When bis(2,4-dimethylpentadienyl)ruthenium adsorbed on a full inhibitor layer of acetic acid (bound by AcOH → C2H3O2* + ½ H2; 7.6 per nm²), less one molecule per cell, on bare Ru(0001) (1.57 nm² cell) is calculated with transition-state theory on optB88-vdW//r2SCAN+rVV10 (remark: not checked against measurements; with estimated vibrations), the log10 of the rate constant of molecular desorption in s⁻¹ (150 °C) is 11.4 and the log10 of the rate constant of molecular desorption in s⁻¹ (250 °C) is 12.8.
We ran PBE0-D3(BJ)/SMD//B3LYP-D4 with no outer waters on the reaction [Hf(OH)2(H2O)6]²⁺ + C2H2O4 ⇌ [Hf(C2O4)(H2O)6]²⁺ + 2 H2O in aqueous solution (ligand, in any protonation state: oxalate) (remark: not checked against measurements, and ωB97M-V/SMD's mean absolute error on binding constants is 8.1 log units) and found that its log10 of the equilibrium constant at 25 °C is 12.1.
When the aqueous cleavage of the Si-O bond of Si(OSiH3)F2-OSiH3 (a cluster model of SiO2) by HF (4 further explicit waters, etchant at 1 mol/L, associative path) is calculated with r2SCAN-D4/SMD//B3LYP-D4 (remark: this method missed its lab check), the Gibbs energy of the reactant complex relative to the separated reactants (25 °C) is 21.5 kJ/mol, the Gibbs energy of the first transition state relative to the separated reactants (Si-F forms, 25 °C) is 29.2 kJ/mol, the Gibbs energy of the first intermediate relative to the separated reactants (adduct, 25 °C) is 10.3 kJ/mol, the Gibbs energy of the second transition state relative to the separated reactants (Si-O forms, 25 °C) is 36.6 kJ/mol, the Gibbs energy of the second intermediate relative to the separated reactants (adduct, 25 °C) is 31.7 kJ/mol and the Gibbs energy of the third intermediate relative to the separated reactants (adduct, 25 °C) is 28.8 kJ/mol.
When thermal ALD of Mo3Si on Si-terminated Mo3Si(110) from Mo((CH3)3CN)2(N(CH3)2)2, then SiH2Cl2 (doses: 10 Pa for 2 s then 100 Pa for 10 s, with 5 s purges) is calculated with a mean-field microkinetic model on RPBE//rev-vdW-DF2 (worse than guessing on published processes) (remark: this model missed its lab check; growth from the precursor alone may be false; the model has no sink for the precursor's carbon, so any that stays limits growth; some by-products' volatility is assumed; saturation is unsure, as dense layers rebuild the surface; no growth of Mo3Si; that may be false, as this functional puts deposition too far uphill), the net Mo growth per cycle (400 °C) is 0.00 atoms/nm² and the net Si growth per cycle (400 °C) is 0.00 atoms/nm².